## DyCuGe (P63mc)
r2SCAN results
longitudinal elastic wave velocity: 4.36 km s⁻¹
transverse sound velocity vt: 2.53 km s⁻¹
Debye temperature θD: 309 K